DFT results

ZrO2:Ca,Mo (3.12 and 3.12 cat%, respectively) in the monoclinic P21/c phase, relaxed lattice parameters and positions (zero stress), one Zr30CaMoO64 SQS, no configurational averaging | r²SCAN+rVV10 | mass density: 5.777 g/cm3 | effective frequency of the polar lattice vibrations: 342 cm⁻¹
*COOH → *COH + *O over Ru(10-15) | harmonic transition-state theory on RPBE//rev-vdW-DF2 | log10 of the forward rate coefficient in s⁻¹ at 200 °C: -1.7 | log10 of the forward rate coefficient in s⁻¹ at 300 °C: 0.8 | log10 of the forward rate coefficient in s⁻¹ at 400 °C: 2.5 | 300 °C reverse rate constant per site at unit coverages, log10(k/s⁻¹): -2.1